Calculated properties

* TiCrC2 (11-20) (#166), film 7.3 angstroms in thickness: DFT (PBEsol) (remark: doubtful) average nearest-neighbor distance ⟨dNN⟩ 1.964 Å, z_max − z_min of the slab's atomic positions 6.008 Å, minimum interatomic distance 1.850 Å
* NaIn2 (10-11) (#191), film 11.1 angstroms in thickness: DFT (PBE) average nearest-neighbor distance ⟨dNN⟩ 3.106 Å, z_max − z_min of the slab's atomic positions 8.985 Å, minimum interatomic distance 2.952 Å
* PdNiSi2 (010) (#59), film 9.9 angstroms in thickness: r2SCAN meta-GGA average nearest-neighbor distance ⟨dNN⟩ 2.349 Å, z_max − z_min of the slab's atomic positions 8.238 Å, minimum interatomic distance 2.278 Å
* FeB2 (100) (#62), film 11.9 angstroms in thickness: r2SCAN meta-GGA average nearest-neighbor distance ⟨dNN⟩ 1.804 Å, z_max − z_min of the slab's atomic positions 10.75 Å, minimum interatomic distance 1.651 Å
* InGaS3 (R3c): DFT (PBEsol) (remark: doubtful) average nearest-neighbor distance ⟨dNN⟩ 2.433 Å
* CaSi, (001) film, approximately 10 Å thick, with Sr on the outermost Ca sites: DFT (PBEsol) average nearest-neighbor distance ⟨dNN⟩ 2.736 Å, thickness between the outermost atoms 8.574 Å, nearest-neighbor distance between a substituted site and the rest of the film 3.130 Å
* ordered SnS0.5Se1.5 (#7), sheet, N = 2 layers: r2SCAN+D3(BJ) average nearest-neighbor distance ⟨dNN⟩ 2.644 Å, thickness between the outermost atoms 9.363 Å, mean spacing of neighbouring layers 6.181 Å
* ZrTaCN (11-20) (#156), film 9.4 angstroms in thickness: DFT (PBE) average nearest-neighbor distance ⟨dNN⟩ 2.156 Å, z_max − z_min of the slab's atomic positions 8.007 Å, minimum interatomic distance 2.057 Å
* CoNiSi4, (11-20) film, about 9 Å thick ({110} on the underlying cubic axes), with Pt for the outermost Co: DFT (PBEsol) average nearest-neighbor distance ⟨dNN⟩ 2.309 Å, thickness between the outermost atoms 7.769 Å, nearest-neighbor distance between a substituted site and the rest of the film 2.430 Å
* Al4Te2SeS, sheet: DFT (PBEsol) average nearest-neighbor distance ⟨dNN⟩ 2.458 Å, thickness between the outermost atoms 5.350 Å, a-axis lattice constant 3.851 Å, unit-cell edge length b 6.622 Å, mean interatomic distance between aluminum and its 4 nearest neighbouring atoms 2.540 Å
* InBP2 (R3m), (11-20) surface, 5.5 Å film: DFT (PBE) average nearest-neighbor distance ⟨dNN⟩ 2.088 Å, z_max − z_min of the slab's atomic positions 4.372 Å, minimum interatomic distance 1.913 Å
* 1T-TaS2 (P-3m1), sheet, 3 layers: PBE+D3(BJ) average nearest-neighbor distance ⟨dNN⟩ 2.467 Å, thickness between the outermost atoms 14.68 Å, mean spacing of neighbouring layers 5.792 Å
* CdHgSTe (11-20) (#160), film 8.7 angstroms in thickness: DFT (PBEsol) average nearest-neighbor distance ⟨dNN⟩ 2.554 Å, z_max − z_min of the slab's atomic positions 7.478 Å, minimum interatomic distance 2.464 Å
* gamma′-TaCo3 (111), film 8.4 angstroms in thickness: DFT (PBE) average nearest-neighbor distance ⟨dNN⟩ 2.507 Å, z_max − z_min of the slab's atomic positions 6.185 Å, minimum interatomic distance 2.503 Å
* Pd4Se (P-421c), (001) surface, 5.6 Å film: r2SCAN meta-GGA average nearest-neighbor distance ⟨dNN⟩ 2.404 Å, z_max − z_min of the slab's atomic positions 5.259 Å, minimum interatomic distance 2.378 Å
* NiAl4 (001) (#87), film 3.9 angstroms in thickness: DFT (PBE) average nearest-neighbor distance ⟨dNN⟩ 2.543 Å, z_max − z_min of the slab's atomic positions 2.127 Å, minimum interatomic distance 2.543 Å
* beta-Sn3N4 (0001), film 8.6 angstroms in thickness: DFT (PBEsol) average nearest-neighbor distance ⟨dNN⟩ 2.012 Å, z_max − z_min of the slab's atomic positions 7.638 Å, minimum interatomic distance 1.956 Å
* Rh2SiGe (Pmc21), (010) surface, 19.3 Å film: DFT (PBEsol) average nearest-neighbor distance ⟨dNN⟩ 2.385 Å, z_max − z_min of the slab's atomic positions 18.23 Å, minimum interatomic distance 2.268 Å
* ordered Mg0.6Cd0.4O (010) (#71), film 4.4 angstroms in thickness: DFT (PBEsol) average nearest-neighbor distance ⟨dNN⟩ 2.145 Å, z_max − z_min of the slab's atomic positions 2.382 Å, minimum interatomic distance 2.069 Å
* TaSnSeS3, sheet: r2SCAN meta-GGA average nearest-neighbor distance ⟨dNN⟩ 2.515 Å, thickness between the outermost atoms 3.205 Å, a-axis lattice constant 7.127 Å, unit-cell edge length b 13.13 Å, mean interatomic distance between sulfur and its 3 nearest neighbouring atoms 2.547 Å, mean interatomic distance between selenium and its 3 nearest neighbouring atoms 2.664 Å
* CuInO2 (11-20) (#156), film 7.0 angstroms in thickness: DFT (PBE) average nearest-neighbor distance ⟨dNN⟩ 1.992 Å, z_max − z_min of the slab's atomic positions 5.628 Å, minimum interatomic distance 1.865 Å
* AuCu4 (10-11) (#166), film 4.6 angstroms in thickness: DFT-LDA average nearest-neighbor distance ⟨dNN⟩ 2.415 Å, z_max − z_min of the slab's atomic positions 3.521 Å, minimum interatomic distance 2.369 Å
* K2PbSiTe4 (010) (#12), film 4.2 angstroms in thickness: DFT (PBE) average nearest-neighbor distance ⟨dNN⟩ 2.874 Å, z_max − z_min of the slab's atomic positions 3.452 Å, minimum interatomic distance 2.541 Å
* VSe, (11-20) film, about 7 Å thick, with S for the outermost Se: DFT (PBEsol) average nearest-neighbor distance ⟨dNN⟩ 2.383 Å, thickness between the outermost atoms 6.686 Å, nearest-neighbor distance between a substituted site and the rest of the film 2.350 Å
* FeCoNi2 (110) (#47), film 4.0 angstroms in thickness: DFT (PBEsol) average nearest-neighbor distance ⟨dNN⟩ 2.373 Å, z_max − z_min of the slab's atomic positions 1.957 Å, minimum interatomic distance 2.353 Å
* Ti2N (11-20) (#166), film 6.0 angstroms in thickness: DFT (PBEsol) average nearest-neighbor distance ⟨dNN⟩ 1.977 Å, z_max − z_min of the slab's atomic positions 4.412 Å, minimum interatomic distance 1.917 Å
* HfTaSe2Te2 (#6), sheet, N = 2 layers: PBE+D3(BJ) average nearest-neighbor distance ⟨dNN⟩ 2.682 Å, thickness between the outermost atoms 9.880 Å, mean spacing of neighbouring layers 6.394 Å
* CdSnP2 (11-20) (#160), film 4.2 angstroms in thickness: DFT (PBE) average nearest-neighbor distance ⟨dNN⟩ 2.476 Å, z_max − z_min of the slab's atomic positions 2.940 Å, minimum interatomic distance 2.449 Å
* PdAu (11-20) (#166), film 10.1 angstroms in thickness: DFT (PBE) average nearest-neighbor distance ⟨dNN⟩ 2.789 Å, z_max − z_min of the slab's atomic positions 8.546 Å, minimum interatomic distance 2.742 Å
* BP (#194), sheet, N = 2 layers: rev-vdW-DF2 average nearest-neighbor distance ⟨dNN⟩ 1.854 Å, thickness between the outermost atoms 3.590 Å, mean spacing of neighbouring layers 3.587 Å
* WSSe (#160), sheet, N = 2 layers: PBE+D3(BJ) average nearest-neighbor distance ⟨dNN⟩ 2.454 Å, thickness between the outermost atoms 9.476 Å, mean spacing of neighbouring layers 6.213 Å
* SnCu, (10-10) film, approximately 7 Å thick, with Au on the outermost Sn sites: DFT (PBEsol) average nearest-neighbor distance ⟨dNN⟩ 2.513 Å, thickness between the outermost atoms 4.843 Å, nearest-neighbor distance between a substituted site and the rest of the film 2.525 Å